Computed values

compound	case	method	remark	result
O vacancy near the amorphous La₂O₃/amorphous SiO₂ interface	d = 0.1 Å from interface 2 into a-SiO₂, first shell 2 La / 1 Si	DFT-HSE06	one site in one model	net spin moment, q = +2 0.00 Bohr magnetons; R_min(La-La) across the vacancy (charge +2) 3.89 Å
one chlorine atom on suspended monolayer 1H-WSe₂ with a single top-side selenium vacancy	where it ends up when dropped from above	rev-vdW-DF2 on r2SCAN+rVV10 geometries	-	M_tot (spin) 1 Bohr magnetons
near-interface Ga dangling bond (three N neighbours) with an extra F, Si₃N₄ on polar-face GaN	in the GaN, 0.6 Å away from interface 1 with Si₃N₄, gallium face (0001)	DFT-HSE06	one site in one model; the passivant also bonds to other atoms	net spin moment, q = +2 0.00 Bohr magnetons; d(F–Si), shortest bond of the F atom, q = +2 1.702 Å; partial charge of the fluorine atom from intrinsic atomic orbitals, charge state +2 -0.47 e
interface-adjacent O interstitial in the Al₂O₃/Al₀.₂₅Ga₀.₇₅N(0001) heterostructure	4.8 Å into the Al0.25Ga0.75N from interface 1, the Ga face, (0001), of Al0.25Ga0.75N against Al2O3, bonded to 2 Al + 2 Ga at charge +2, bonded to 3 Al at charge -2	DFT-HSE06	one site in one model; the defect moves or rebonds away from this site	net spin moment, q = +2 2 Bohr magnetons; d(O–Al), shortest bond of the O atom, q = +2 1.920 Å; partial charge of the oxygen atom from intrinsic atomic orbitals, charge state +2 -0.76 e; Hirshfeld spin population of the most spin-polarized atom, N, charge state +2 0.78 Bohr magnetons
an Al vacancy near the interface of SiO2 on the polar faces of Al0.25Ga0.75N	3.9 Å into the Al0.25Ga0.75N from interface 2, the N face, (000-1), of Al0.25Ga0.75N against SiO2, at a site bonded to 4 N	DFT-HSE06	one site in one model	net spin moment, q = -3 0.00 Bohr magnetons; R_min(N-N) across the vacancy (charge -3) 3.53 Å
near-interfacial arsenic vacancy in the Al₂O₃/In₀.₅Ga₀.₅As(110) system	at 3.1 Å into In₀.₅Ga₀.₅As off interface 1, the In₀.₅Ga₀.₅As (110) upper face bordering Al₂O₃, with bonds to 2 Ga and 2 In	DFT-HSE06	one site in one model	net spin moment, q = +1 0.00 Bohr magnetons; R_min(In-In) across the vacancy (charge +1) 3.10 Å
F-decorated Ge dangling bond with three Ge back-bonds near the nitrided GeO₂/Ge(001) interface	z = 0.9 Å into Ge, with z = 0 at interface 2	DFT-HSE06	one site in one model; the defect moves or rebonds away from this site	net spin moment, q = -1 1 Bohr magnetons; d(F–Ge), shortest bond of the F atom, q = -1 1.773 Å; partial charge of the fluorine atom from intrinsic atomic orbitals, charge state -1 -0.53 e; Hirshfeld spin population of the most spin-polarized atom, Ge, charge state -1 0.42 Bohr magnetons
interstitial oxygen near the 4H-SiC(11̄00)/SiO₂ interface	host a-SiO₂, depth from interface 2: 0.1 Å, bonded neighbors: 3 Si at q = +2, 2 Si at q = -2	DFT-HSE06	one site in one model; its rebonding leaves an atom further out short of a bond; its depth differs with its charge	net spin moment, q = -2 0.00 Bohr magnetons; d(O–Si), shortest bond of the O atom, q = -2 1.588 Å; partial charge of the oxygen atom from intrinsic atomic orbitals, charge state -2 -0.94 e
In-on-Hf substitutional defect near the amorphous HfO₂/amorphous InGaZnO₄ heterointerface	a-HfO₂ side, 5.7 Å from interface 1, site with 7 O nearest neighbors	DFT-HSE06	one site in one model	net spin moment, q = +1 0.00 Bohr magnetons; d(In–O), shortest bond of the In atom, q = +1 2.030 Å; partial charge of the indium atom from intrinsic atomic orbitals, charge state +1 1.15 e
H interstitial near the interface of fully strained Al₀.₅Ga₀.₅N on GaN(0001)	2.6 Å into the Al0.5Ga0.5N from interface 2, the N face, (000-1), of GaN against Al0.5Ga0.5N, bonded to 1 Ga + 1 N at charge +1, bonded to 1 Al + 2 Ga at charge -1	DFT-HSE06	one site in one model	net spin moment, q = -1 0.00 Bohr magnetons; d(H–Al), shortest bond of the H atom, q = -1 1.764 Å; partial charge of the hydrogen atom from intrinsic atomic orbitals, charge state -1 -0.28 e
Mo_Al defect near the amorphous Al₂O₃/1L MoS₂ interface	a-Al₂O₃ side, 2.3 Å from interface 1, site with 4 O nearest neighbors	HSE06+D3(BJ)	one site in one model	net spin moment, q = +3 0.00 Bohr magnetons; d(Mo–O), shortest bond of the Mo atom, q = +3 1.736 Å; partial charge of the molybdenum atom from intrinsic atomic orbitals, charge state +3 1.97 e
O vacancy with 2 added H atoms near the amorphous HfO₂/amorphous SiO₂ interface	5.5 Å deep in a-HfO₂, measured from interface 1	DFT-HSE06	one site in one model	net spin moment, q = +1 1 Bohr magnetons; Hirshfeld spin population of the most spin-polarized atom, Hf, charge state +1 0.33 Bohr magnetons
substitutional C on the O site plus added H near the a-SiO₂/a-InGaZnO₄ heterointerface (interface model 2)	3.7 Å deep in a-InGaZnO₄, measured from interface 1	DFT-HSE06	one site in one model	net spin moment, q = +3 0.00 Bohr magnetons
three-N-backbonded Ga dangling bond plus NH₂ near the interface between SiO₂ and the polar faces of GaN	in the GaN, 0.7 Å away from interface 1 with SiO₂, gallium face (0001)	DFT-HSE06	one site in one model; the passivant also bonds to other atoms; its depth differs with its charge	net spin moment, q = 0 0.00 Bohr magnetons
interstitially incorporated O close to where an amorphous HfO₂ film meets a single layer of MoS₂	0.1 Å into the monolayer MoS2 from interface 1, bonded to 1 S at charge 0, bonded to 1 H + 1 Hf at charge -2	HSE06+D3(BJ)	one site in one model; the defect moves or rebonds away from this site	net spin moment, q = -2 0.00 Bohr magnetons; d(O–H), shortest bond of the O atom, q = -2 0.993 Å; partial charge of the oxygen atom from intrinsic atomic orbitals, charge state -2 -0.83 e
Se vacancy with added 2 H near the interface of amorphous Al2O3 on monolayer WSe2	1.6 Å inside the WSe₂ monolayer, measured from interface 1	HSE06+D3(BJ)	one site in one model	net spin moment, q = +1 1 Bohr magnetons; Hirshfeld spin population of the most spin-polarized atom, W, charge state +1 0.72 Bohr magnetons
free-standing graphene with a divacancy and a single N atom	position: landing site	rev-vdW-DF2 on r2SCAN+rVV10 geometries	bonds of the sheet break open; the spin state depends on the k-mesh	M_tot (spin) 0.00 Bohr magnetons
one H atom on free-standing graphene with an N-substituted divacancy (4 rim atoms replaced)	position: landing site	HSE06-D3(BJ) on r2SCAN+rVV10 geometries	-	M_tot (spin) 1 Bohr magnetons
N_O with added H near the a-Al₂O₃/a-In₃GaZn₂O₈ interface	2.4 Å deep in a-In₃GaZn₂O₈, measured from interface 1	DFT-HSE06	one site in one model	net spin moment, q = +3 1 Bohr magnetons; Hirshfeld spin population of the most spin-polarized atom, N, charge state +3 0.60 Bohr magnetons
an O vacancy with added 2 F near the interface of La-doped HfO2/SiO2 on Si(001)	0.2 Å into the amorphous HfO2 from interface 2, the first interface of SiO2 with HfO2	DFT-HSE06	one site in one model	net spin moment, q = 0 0.00 Bohr magnetons
interstitial H near the interface of amorphous Al2O3 on SnO(001)	0.0 Å into SnO off interface 1, relaxed to 1 O bond(s) at charge +1 and to 1 Sn bond(s) at charge -1	HSE06+D3(BJ)	one site in one model; its depth differs with its charge	net spin moment, q = +1 0.00 Bohr magnetons; d(H–O), shortest bond of the H atom, q = +1 0.975 Å; partial charge of the hydrogen atom from intrinsic atomic orbitals, charge state +1 0.42 e
P on Si's site near the interface of SiO2 on Si(001) (model 3)	a-SiO₂ side, 1.5 Å from interface 2, site with 4 O nearest neighbors	DFT-HSE06	one site in one model	net spin moment, q = 0 1 Bohr magnetons; d(P–O), shortest bond of the P atom, q = 0 1.607 Å; partial charge of the phosphorus atom from intrinsic atomic orbitals, charge state 0 1.35 e; Hirshfeld spin population of the most spin-polarized atom, Si, charge state 0 0.48 Bohr magnetons
normal Si-Si bond with an extra O atom near the interface of SiO₂ on the (001) face of Si₀.₅Ge₀.₅ strained to Si	Si₀.₅Ge₀.₅ side of interface 1, d = 1.6 Å	DFT-HSE06	one site in one model	net spin moment, q = 0 0.00 Bohr magnetons; d(O–Si), shortest bond of the O atom, q = 0 1.640 Å; partial charge of the oxygen atom from intrinsic atomic orbitals, charge state 0 -0.91 e
interstitial O near SiO₂ on Si-strained Si₀.₇₅Ge₀.₂₅(110)	Si₀.₇₅Ge₀.₂₅ side of interface 1, 0.3 Å in, coordinated by 2 Si when charged 0 and by 2 Si when charged -2	DFT-HSE06	one site in one model	net spin moment, q = 0 0.00 Bohr magnetons; d(O–Si), shortest bond of the O atom, q = 0 1.616 Å; partial charge of the oxygen atom from intrinsic atomic orbitals, charge state 0 -0.90 e